compound  symmetry  system  method  remark  result
alpha-quartz GeO2  P3121  Y on Ge's site next to a vacancy of O, charge 0, spin 1/2, about C1 symmetry, nucleus: O with 2 Ge at 1.79 to 1.82 Å and 1 Y at 2.62 Å, part of the defect, 1.82 Å from the atom with the most spin  DD-PBE0 on HSE06 geometries  this charge is never the stable one  isotropic ¹⁷O hyperfine constant A_iso -59.1 MHz; anisotropic ¹⁷O hyperfine coupling constant b (A∥ = a + 2b) -21.2 MHz; ¹⁷O CQ 6.92 MHz; atomic spin population (Voronoi partitioning) 0.124 electrons
clean Ge(111)-(2×2) adatom reconstruction  -  reaction SbCl3(g) → SbCl2* + Cl* (dissociative adsorption; SbCl2 goes to the Ge rest atom and Cl to the Ge adatom) at an adatom and the nearest rest atom (bare Ge and bare Ge), lateral cell area of 1.66 nm²  r2SCAN+rVV10  -  length of the newly formed Sb-Ge bond in the product 2.67 Å; length of the newly formed Cl-Ge bond in the product 2.20 Å
amorphous indium gallium zinc oxide with an atomic ratio of In:Ga:Zn = 2:3:1  -  O atom (bonded to 1 In and 2 Ga; 3.77 Å from the defect) at interstitial H (charge -1; as a hydroxyl; nearest metals Ga at 2.3 Å, Ga at 2.4 Å, In at 2.7 Å, In at 2.8 Å and In at 3.0 Å)  HSE06 on r2SCAN geometries  such values missed their lab check; a learned potential made the glass; metals trap two of the electrons, and in HSE06 such forms are almost never as stable as charge +1; includes a lasting rearrangement of the glass  oxygen-17 quadrupolar coupling C_Q 4.42 MHz
Hf substituting for Ga near the a-HfO2/a-InGa3Zn2O8 interface  -  2.8 Å into the amorphous InGa3Zn2O8 from interface 1, at a site bonded to 4 O, Fermi level at the VBM of amorphous InGa3Zn2O8, against hcp Hf and α-Ga  HISS  one site in one model; includes a wider rearrangement of the stack; not converged with the cell's size; a hybrid's energy for a metal is a doubtful reference; not checked against measurements  E_form(q = +1) -7.62 eV
Mo(CH3)Cl4* + H* -> MoCl4* + CH4* on Mo (111)  -  -  harmonic transition-state theory on rev-vdW-DF2  this method missed its lab check on barriers; the path may rise further; only an estimate, as no saddle converged; further bonds break past the saddle  log10 of the reverse rate constant in s⁻¹ at 300 °C, per site at unit coverages 13.1
ferroelectric NbLiO3  R3c  tin at the niobium position  r2SCAN with HSE06 band edges  a charge may not be stable; the host's gap is unsure; the carriers probably lie mostly on the host's atoms; this method missed its lab check  E(+/2+) - E_VBM 0.98 eV; E_CBM - E(+/2+) 4.05 eV
a Si vacancy with added H near the interface of Si3N4 on Si(001)  -  3.8 Å into the Si from interface 1  HSE  one site in one model; includes a wider rearrangement of the stack; the passivant doesn't stay bonded at the defect; not checked against measurements  binding energy Eb (> 0 if bound) with respect to the H interstitial 8.5 Å deep in Si, for EF at the Si VBM 1.39 eV
Zn substituting for Si near the a-SiO2/a-InGaZnO4 interface  -  5.3 Å into the amorphous SiO2 from interface 1, at a site bonded to 4 O, Fermi level at the VBM of amorphous InGaZnO4, against hcp Zn and Si  HISS  one site in one model; a hybrid's energy for a metal is a doubtful reference; not checked against measurements  E_form(q = 0) 9.25 eV; E_form(q = -1) 12.51 eV; E_form(q = -2) 15.41 eV
H-transfer step from adsorbed OCHCH2CO to the Ir(100) surface, OCHCH2CO* → OCCH2CO* + H*  -  -  harmonic transition-state theory on r2SCAN+rVV10//rev-vdW-DF2  the same calculation in rev-vdW-DF2 missed its lab check on barriers  log10(kf/s⁻¹) at 200 °C 11.1; log10(kf/s⁻¹) at 300 °C 11.5; log10(kf/s⁻¹) at 400 °C 11.7; log10 of the reverse rate constant in s⁻¹ at 300 °C, per site at unit coverages 4.4
aqueous cleavage of the Si-O bond of SiF-O at a corner of the prism Si6O9, on the edge between its two triangles, whose other corners bear H (a cluster model of SiO2) by F⁻  -  extra explicit waters: 3, etchant: 1 M, mechanism: associative  LC-ωPBE-D3(BJ)/SMD//B3LYP-D4  this method missed its lab check  relative Gibbs energy of the pre-reactive complex (25 °C, separated reactants as zero) 31.4 kJ/mol; relative Gibbs energy of TS1 (Si-F formation, 25 °C, separated reactants taken as zero) 43.5 kJ/mol; ΔG(INT1, adduct) at 25 °C relative to separated reactants 6.4 kJ/mol; G_rel(TS2) at 25 °C (Si–O bond making, isolated reactants = 0) 18.9 kJ/mol; ΔG(IM2) relative to isolated reactants (adduct, T = 25 °C) 12.2 kJ/mol; ΔG‡(TS3) relative to separated reactants (Si–O scission + 3 H transfers, 25 °C) 54.5 kJ/mol
CH3OH* → CH3O* + H* on the Mo/Si-terminated (110) surface of tetragonal MoSi2  -  -  RPBE//rev-vdW-DF2  not checked against measurements  reaction energy at infinite separation of the adsorbed species -0.24 eV
amorphous oxide of In and Ga in the atomic ratio 1:5  -  O atom (bonded to 1 In and 2 Ga; 2.97 Å from the defect) at interstitial H (charge -1; as a hydroxyl; nearest metals Ga at 2.4 Å, Ga at 2.5 Å, Ga at 2.5 Å, Ga at 2.7 Å and Ga at 2.8 Å)  r²SCAN  such values missed their lab check; a learned potential made the glass; metals trap two of the electrons, and in HSE06 such forms are almost never as stable as charge +1  oxygen-17 quadrupolar coupling C_Q 5.20 MHz; EFG tensor asymmetry 0.17
ordered In0.25Al0.75P  P-43m  germanium at the phosphorus position, chemically ordered alloy, elemental reservoirs (Δμi = 0 for all species)  rev-vdW-DF2 with HSE06 band edges  not checked against measurements  ΔHf (EF = E_VBM + Eg/2) 1.89 eV; ground-state defect charge for EF − EV = Eg/2 -1 e
F-covered Si(100)-p(2×1) with all dimers doubly occupied (one F per dimer Si)  -  Ta atom (bonded to 5 Cl, and to F of the surface) of intact adsorbed TaCl5, adsorbed at a surface density of 0.85 × 10¹⁴ per cm²  r2SCAN on r2SCAN+rVV10 geometries  -  ground-state Bader charge of Ta 2.53 e
aluminum nitride AlN  -  zinc at the aluminum position, charge 0, spin 1/2, about C3v symmetry, nucleus: N with 3 Al at 1.85 to 1.89 Å and 1 Zn at 1.97 Å, 3.3 Å from the atom with the most spin, mean of 3 alike  HSE  -  nitrogen-14 hyperfine interaction tensor eigenvalue closest to zero -0.94 MHz; intermediate-magnitude principal value of the ¹⁴N hyperfine tensor -0.99 MHz; A(¹⁴N) principal value (largest in magnitude) 7.66 MHz; core-polarization correction to the ¹⁴N Fermi-contact hyperfine coupling -2.77 MHz
gallium phosphide GaP  -  vacancy–yttrium defect pair (v_Ga–Y_Ga), in the most stable geometry along its diffusion pathway  r²SCAN  not checked against measurements  defect relaxation volume in charge state -3 at EF = E_VBM 3.3 Å^3; relaxation volume ΔV_rel of the -3 charge state, Fermi energy at the conduction band edge 12.5 Å^3